Computed values

With PBEsol on HSE06 bands+SOC, we obtain for GaAl2N3 (space group P-3m1) (+2% uniaxial strain along [11-20]) an isotropic average of the electron mobility at T = 300 K of 503.6 cm²/Vs, an electron mobility μ$_{e}$ in the loading direction at T = 300 K of 586.5 cm²/Vs, an average electron mobility perpendicular to the stress at 300 K of 462.2 cm²/Vs, a directionally averaged hole mobility at 300 K of 67.71 cm²/Vs, a hole mobility along the stress direction at 300 K of 12.91 cm²/Vs and a μ$_{p}$ (⊥ stress, avg., 300 K) of 95.11 cm²/Vs.
Calculations on WZ indium(III) phosphide (-4.5% isotropic strain within the (10-10) plane) with PBEsol on HSE06 bands+SOC yield an isotropic average of the electron mobility at T = 300 K of 678.0 cm²/Vs, an average in-plane electron mobility at 300 K (strain plane) of 492.3 cm²/Vs, a mobility of electrons along the normal to the strained plane at T = 300 K of 1050 cm²/Vs, a directionally averaged hole mobility at 300 K of 281.4 cm²/Vs, a mean in-plane hole mobility at 300 K (plane of strain) of 367.4 cm²/Vs and a hole mobility perpendicular to the strained plane at 300 K of 109.5 cm²/Vs. In the lab, unstrained InP (phase not stated) shows an electron mobility of 4600 cm²/(V s) (single crystal, 298 K, typical bulk value) and a hole mobility of 150 cm²/(V s) (300 K, pure material).
With PBEsol on HSE06 bands+SOC, we obtain for cubic LiScIrSb (space group F-43m, #216) an isotropic average of the electron mobility at T = 300 K of 25.43 cm²/Vs and a directionally averaged hole mobility at 300 K of 116.5 cm²/Vs.
Calculations on cubic Ca2Sn (space group Fm-3m) (-2% uniaxial strain along [001]) with PBEsol on HSE06 bands+SOC yield an isotropic average of the electron mobility at T = 300 K of 147.5 cm²/Vs, an electron mobility μ$_{e}$ in the loading direction at T = 300 K of 162.3 cm²/Vs, an average electron mobility perpendicular to the stress at 300 K of 140.1 cm²/Vs, a directionally averaged hole mobility at 300 K of 12.51 cm²/Vs, a hole mobility along the stress direction at 300 K of 17.56 cm²/Vs and a μ$_{p}$ (⊥ stress, avg., 300 K) of 9.980 cm²/Vs.
With PBEsol on HSE06 bands+SOC, we obtain for hexagonal ScSH (space group P-6m2, #187) an isotropic average of the electron mobility at T = 300 K of 104.2 cm²/Vs, an electron mobility perpendicular to the c axis at 300 K of 131.2 cm²/Vs, a μ$_{n}$ (∥ c, T = 300 K) of 50.34 cm²/Vs, a directionally averaged hole mobility at 300 K of 1110 cm²/Vs, an in-plane (ab) hole mobility at 300 K of 1495 cm²/Vs and a c-axis μ$_{p}$ at 300 K of 339.7 cm²/Vs.
Calculations on cubic ordered Mg$_{0.75}$Hg$_{0.25}$S (space group P-43m, #215) (uniaxially strained by -2.25% along [001]) with PBEsol on HSE06 bands+SOC yield an isotropic average of the electron mobility at T = 300 K of 194.2 cm²/Vs, an electron mobility μ$_{e}$ in the loading direction at T = 300 K of 190.9 cm²/Vs and an average electron mobility perpendicular to the stress at 300 K of 195.8 cm²/Vs.
Calculations on tetragonal ordered Mg$_{0.5}$Zn$_{0.5}$Te (space group P-4m2, #115) (+1% isotropic strain within the (100) plane) with PBEsol on HSE06 bands+SOC yield an isotropic average of the electron mobility at T = 300 K of 586.0 cm²/Vs, an average in-plane electron mobility at 300 K (strain plane) of 590.7 cm²/Vs, a mobility of electrons along the normal to the strained plane at T = 300 K of 576.7 cm²/Vs, a directionally averaged hole mobility at 300 K of 75.20 cm²/Vs, a mean in-plane hole mobility at 300 K (plane of strain) of 50.50 cm²/Vs and a hole mobility perpendicular to the strained plane at 300 K of 124.6 cm²/Vs.
Calculations on B3 beryllium selenide with PBEsol on HSE06 bands+SOC yield an isotropic average of the electron mobility at T = 300 K of 479.1 cm²/Vs and a directionally averaged hole mobility at 300 K of 238.3 cm²/Vs.
With PBEsol on HSE06 bands+SOC, we obtain for 1T-hafnium(IV) selenide (space group P-3m1, #164) (at 3 gigapascals) an isotropic average of the electron mobility at T = 300 K of 53.51 cm²/Vs, an electron mobility perpendicular to the c axis at 300 K of 64.33 cm²/Vs, a μ$_{n}$ (∥ c, T = 300 K) of 31.88 cm²/Vs, a directionally averaged hole mobility at 300 K of 105.3 cm²/Vs, an in-plane (ab) hole mobility at 300 K of 69.22 cm²/Vs and a c-axis μ$_{p}$ at 300 K of 177.5 cm²/Vs. Measurements on HfSe2 (P-3m1) find an electron mobility of 1.589 cm²/(V s) (single crystal, Hall mobility, n-type, iodine-transported crystal, Hall effect).
With PBEsol on HSE06 bands+SOC, we obtain for trigonal silicon monophosphide (space group P-3m1, #164) an isotropic average of the electron mobility at T = 300 K of 195.5 cm²/Vs, an electron mobility perpendicular to the c axis at 300 K of 175.7 cm²/Vs, a μ$_{n}$ (∥ c, T = 300 K) of 234.9 cm²/Vs, an average in-plane electron mobility at 300 K (strain plane) of 175.7 cm²/Vs, a mobility of electrons along the normal to the strained plane at T = 300 K of 234.9 cm²/Vs and a directionally averaged hole mobility at 300 K of 253.9 cm²/Vs.
Calculations on cubic ZrRhSb (space group F-43m, #216) (+1% isotropic strain within the (110) plane) with PBEsol on HSE06 bands+SOC yield an isotropic average of the electron mobility at T = 300 K of 29.80 cm²/Vs, an average in-plane electron mobility at 300 K (strain plane) of 30.56 cm²/Vs, a mobility of electrons along the normal to the strained plane at T = 300 K of 28.29 cm²/Vs, a directionally averaged hole mobility at 300 K of 215.1 cm²/Vs, a mean in-plane hole mobility at 300 K (plane of strain) of 151.9 cm²/Vs and a hole mobility perpendicular to the strained plane at 300 K of 341.3 cm²/Vs.
Calculations on orthorhombic Sc$_{2}$S$_{2}$Te (space group Immm, #71) (+1.5% isotropic strain within the (100) plane) with PBEsol on HSE06 bands+SOC yield an isotropic average of the electron mobility at T = 300 K of 49.94 cm²/Vs, an average in-plane electron mobility at 300 K (strain plane) of 55.53 cm²/Vs, a mobility of electrons along the normal to the strained plane at T = 300 K of 38.76 cm²/Vs, a directionally averaged hole mobility at 300 K of 132.7 cm²/Vs, a mean in-plane hole mobility at 300 K (plane of strain) of 74.74 cm²/Vs and a hole mobility perpendicular to the strained plane at 300 K of 248.6 cm²/Vs.
Calculations on MgZn3O4 (space group I-42m) (-0.5% uniaxial strain along [100]) with PBEsol on HSE06 bands+SOC yield an isotropic average of the electron mobility at T = 300 K of 214.9 cm²/Vs, an electron mobility μ$_{e}$ in the loading direction at T = 300 K of 216.5 cm²/Vs and an average electron mobility perpendicular to the stress at 300 K of 214.1 cm²/Vs.
With PBEsol on HSE06 bands+SOC, we obtain for rhombohedral GaAlB$_{2}$N$_{4}$ (space group R3m, #160) (+1% isotropic strain within the (0001) plane) an isotropic average of the electron mobility at T = 300 K of 173.6 cm²/Vs, an average in-plane electron mobility at 300 K (strain plane) of 148.5 cm²/Vs and a mobility of electrons along the normal to the strained plane at T = 300 K of 223.7 cm²/Vs.
With PBEsol on HSE06 bands+SOC, we obtain for monoclinic Sc$_{2}$GaAlN$_{4}$ (space group C2/m, #12) an isotropic average of the electron mobility at T = 300 K of 347.2 cm²/Vs and a directionally averaged hole mobility at 300 K of 178.1 cm²/Vs.
With PBEsol on HSE06 bands+SOC, we obtain for trigonal ordered Mg$_{0.5}$Zn$_{0.5}$O (space group P3m1, #156) an isotropic average of the electron mobility at T = 300 K of 182.2 cm²/Vs, an electron mobility perpendicular to the c axis at 300 K of 208.6 cm²/Vs, a μ$_{n}$ (∥ c, T = 300 K) of 129.5 cm²/Vs, an average in-plane electron mobility at 300 K (strain plane) of 208.6 cm²/Vs and a mobility of electrons along the normal to the strained plane at T = 300 K of 129.5 cm²/Vs.
With PBEsol on HSE06 bands+SOC, we obtain for tetragonal silver aluminum diselenide (space group P-4m2, #115) an isotropic average of the electron mobility at T = 300 K of 618.8 cm²/Vs, an electron mobility perpendicular to the c axis at 300 K of 619.1 cm²/Vs, a μ$_{n}$ (∥ c, T = 300 K) of 618.3 cm²/Vs, an average in-plane electron mobility at 300 K (strain plane) of 619.1 cm²/Vs, a mobility of electrons along the normal to the strained plane at T = 300 K of 618.3 cm²/Vs and a directionally averaged hole mobility at 300 K of 42.17 cm²/Vs.
Calculations on cubic TiAuIn (space group F-43m, #216) with PBEsol on HSE06 bands+SOC yield an isotropic average of the electron mobility at T = 300 K of 256.4 cm²/Vs, an average in-plane electron mobility at 300 K (strain plane) of 256.4 cm²/Vs, a mobility of electrons along the normal to the strained plane at T = 300 K of 256.4 cm²/Vs, a directionally averaged hole mobility at 300 K of 48.15 cm²/Vs, a mean in-plane hole mobility at 300 K (plane of strain) of 48.15 cm²/Vs and a hole mobility perpendicular to the strained plane at 300 K of 48.15 cm²/Vs.
With PBEsol on HSE06 bands+SOC, we obtain for rhombohedral ordered Ba$_{0.5}$Sr$_{0.5}$Te (space group R3m, #160) an isotropic average of the electron mobility at T = 300 K of 36.14 cm²/Vs, an electron mobility perpendicular to the c axis at 300 K of 38.42 cm²/Vs, a μ$_{n}$ (∥ c, T = 300 K) of 31.59 cm²/Vs, a directionally averaged hole mobility at 300 K of 39.61 cm²/Vs, an in-plane (ab) hole mobility at 300 K of 25.15 cm²/Vs and a c-axis μ$_{p}$ at 300 K of 68.52 cm²/Vs.
With PBEsol on HSE06 bands+SOC, we obtain for hexagonal ZnWN$_{2}$ (space group P6$_{3}$/mmc, #194) (-2.25% isotropic strain within the (10-10) plane) an isotropic average of the electron mobility at T = 300 K of 117.6 cm²/Vs, an average in-plane electron mobility at 300 K (strain plane) of 126.8 cm²/Vs, a mobility of electrons along the normal to the strained plane at T = 300 K of 99.08 cm²/Vs, a directionally averaged hole mobility at 300 K of 94.01 cm²/Vs, a mean in-plane hole mobility at 300 K (plane of strain) of 85.11 cm²/Vs and a hole mobility perpendicular to the strained plane at 300 K of 111.8 cm²/Vs.
Calculations on hexagonal CsAgTe (space group P6$_{3}$/mmc, #194) with PBEsol on HSE06 bands+SOC yield an isotropic average of the electron mobility at T = 300 K of 444.6 cm²/Vs, an electron mobility perpendicular to the c axis at 300 K of 572.3 cm²/Vs, a μ$_{n}$ (∥ c, T = 300 K) of 189.2 cm²/Vs, a directionally averaged hole mobility at 300 K of 135.5 cm²/Vs, an in-plane (ab) hole mobility at 300 K of 192.9 cm²/Vs and a c-axis μ$_{p}$ at 300 K of 20.83 cm²/Vs.
With PBEsol on HSE06 bands+SOC, we obtain for orthorhombic ordered Al$_{0.5}$Ga$_{0.5}$N (space group Pmc2$_{1}$, #26) an isotropic average of the electron mobility at T = 300 K of 964.3 cm²/Vs and a directionally averaged hole mobility at 300 K of 39.77 cm²/Vs. Measurements on Al0.5Ga0.5N (alloy, P63mc) find an electron mobility of 74 cm²/(V s) (film, 4.4e+18 carriers per cm³, n-type, Si-In co-doped). Measurements on Al0.5Ga0.5N (alloy, wurtzite, P63mc) find a hole mobility of 2.7 cm²/(V s) (film, 2.2e+17 carriers per cm³, p-type, Mg-doped, on AlN/sapphire template).
Calculations on trigonal GaAl$_{2}$BP$_{4}$ (space group P3m1, #156) (+1% isotropic strain within the (0001) plane) with PBEsol on HSE06 bands+SOC yield an isotropic average of the electron mobility at T = 300 K of 345.4 cm²/Vs, an average in-plane electron mobility at 300 K (strain plane) of 507.9 cm²/Vs, a mobility of electrons along the normal to the strained plane at T = 300 K of 20.35 cm²/Vs, a directionally averaged hole mobility at 300 K of 122.3 cm²/Vs, a mean in-plane hole mobility at 300 K (plane of strain) of 161.4 cm²/Vs and a hole mobility perpendicular to the strained plane at 300 K of 44.15 cm²/Vs.
Calculations on defect chalcopyrite cadmium gallium sulfide (space group I-4, #82) with PBEsol on HSE06 bands+SOC yield an isotropic average of the electron mobility at T = 300 K of 247.7 cm²/Vs, an electron mobility perpendicular to the c axis at 300 K of 260.4 cm²/Vs, a μ$_{n}$ (∥ c, T = 300 K) of 222.1 cm²/Vs, a directionally averaged hole mobility at 300 K of 11.12 cm²/Vs, an in-plane (ab) hole mobility at 300 K of 11.08 cm²/Vs and a c-axis μ$_{p}$ at 300 K of 11.21 cm²/Vs. When it is measured, the electron mobility is 60 cm²/(V s) (defect chalcopyrite, 298 K) and the electron mobility is 60 cm²/(V s) (thiogallate, 298 K, rough value).
With PBEsol on HSE06 bands+SOC, we obtain for rhombohedral ordered Sc$_{0.5}$Ga$_{0.5}$N (space group R-3m, #166) (uniaxially strained by +2.4% along [11-20]) (remark: doubtful: the k-mesh, or the interpolation on it, may be too coarse) an isotropic average of the electron mobility at T = 300 K of 189.0 cm²/Vs, an electron mobility μ$_{e}$ in the loading direction at T = 300 K of 185.3 cm²/Vs, an average electron mobility perpendicular to the stress at 300 K of 190.8 cm²/Vs, a directionally averaged hole mobility at 300 K of 75.45 cm²/Vs, a hole mobility along the stress direction at 300 K of 30.43 cm²/Vs and a μ$_{p}$ (⊥ stress, avg., 300 K) of 97.95 cm²/Vs.
Calculations on rhombohedral InSiP (space group R3m, #160) with PBEsol on HSE06 bands+SOC yield an isotropic average of the electron mobility at T = 300 K of 111.7 cm²/Vs, an electron mobility perpendicular to the c axis at 300 K of 159.9 cm²/Vs, a μ$_{n}$ (∥ c, T = 300 K) of 15.40 cm²/Vs, a directionally averaged hole mobility at 300 K of 260.9 cm²/Vs, an in-plane (ab) hole mobility at 300 K of 304.4 cm²/Vs and a c-axis μ$_{p}$ at 300 K of 174.0 cm²/Vs.
Calculations on tetragonal ordered In$_{0.5}$Al$_{0.5}$P (space group P-4m2, #115) (+1.5% isotropic strain within the (110) plane) with PBEsol on HSE06 bands+SOC yield an isotropic average of the electron mobility at T = 300 K of 311.3 cm²/Vs, an average in-plane electron mobility at 300 K (strain plane) of 392.7 cm²/Vs, a directionally averaged hole mobility at 300 K of 288.7 cm²/Vs, a mean in-plane hole mobility at 300 K (plane of strain) of 233.3 cm²/Vs and a hole mobility perpendicular to the strained plane at 300 K of 399.6 cm²/Vs. As measured, In0.5Al0.5P (alloy, F-43m) has an electron mobility of 400 cm²/(V s) (1e+17 carriers per cm³, 300 K, n-type, Se-doped).
With PBEsol on HSE06 bands+SOC, we obtain for cubic LiHfPdIn (space group F-43m, #216) an isotropic average of the electron mobility at T = 300 K of 89.73 cm²/Vs and a directionally averaged hole mobility at 300 K of 196.0 cm²/Vs.
With PBEsol on HSE06 bands+SOC, we obtain for cubic aluminium nitride (space group Fm-3m, #225) (uniaxially strained by +1.6% along [111]) an isotropic average of the electron mobility at T = 300 K of 702.3 cm²/Vs, an electron mobility μ$_{e}$ in the loading direction at T = 300 K of 855.5 cm²/Vs, an average electron mobility perpendicular to the stress at 300 K of 625.7 cm²/Vs, a directionally averaged hole mobility at 300 K of 91.08 cm²/Vs, a hole mobility along the stress direction at 300 K of 32.89 cm²/Vs and a μ$_{p}$ (⊥ stress, avg., 300 K) of 120.2 cm²/Vs. In the lab, unstrained AlN (P63mc) shows an electron mobility of 426 cm²/(V s). In the lab, unstrained AlN (wurtzite, P63mc) shows a hole mobility of 14 cm²/(V s) (highest value).
Calculations on YScN2 (space group Pmmn) (-0.75% biaxial strain in the (001) plane) with PBEsol on HSE06 bands+SOC yield an isotropic average of the electron mobility at T = 300 K of 603.2 cm²/Vs, an average in-plane electron mobility at 300 K (strain plane) of 591.1 cm²/Vs, a mobility of electrons along the normal to the strained plane at T = 300 K of 627.4 cm²/Vs, a directionally averaged hole mobility at 300 K of 248.5 cm²/Vs, a mean in-plane hole mobility at 300 K (plane of strain) of 272.8 cm²/Vs and a hole mobility perpendicular to the strained plane at 300 K of 199.9 cm²/Vs.
With PBEsol on HSE06 bands+SOC, we obtain for InGaZnO4 (space group R3m) an isotropic average of the electron mobility at T = 300 K of 327.8 cm²/Vs, an electron mobility perpendicular to the c axis at 300 K of 348.0 cm²/Vs and a μ$_{n}$ (∥ c, T = 300 K) of 287.5 cm²/Vs. Measurements on InGaZnO4 (amorphous) find an electron mobility of 15 cm²/(V s) (Hall mobility, high-quality film, as deposited, 3-5e19 carriers per cm3) and an electron mobility of 2.5 cm²/(V s) (Hall mobility, low-quality film (low laser fluence), as deposited, 3-5e19 carriers per cm3).
Calculations on Ga2AlNP2 (space group I-4m2) (-3.6% biaxial strain in the (001) plane) with PBEsol on HSE06 bands+SOC yield an isotropic average of the electron mobility at T = 300 K of 1136 cm²/Vs, an average in-plane electron mobility at 300 K (strain plane) of 1077 cm²/Vs, a mobility of electrons along the normal to the strained plane at T = 300 K of 1252 cm²/Vs, a directionally averaged hole mobility at 300 K of 114.4 cm²/Vs, a mean in-plane hole mobility at 300 K (plane of strain) of 139.6 cm²/Vs and a hole mobility perpendicular to the strained plane at 300 K of 64.12 cm²/Vs.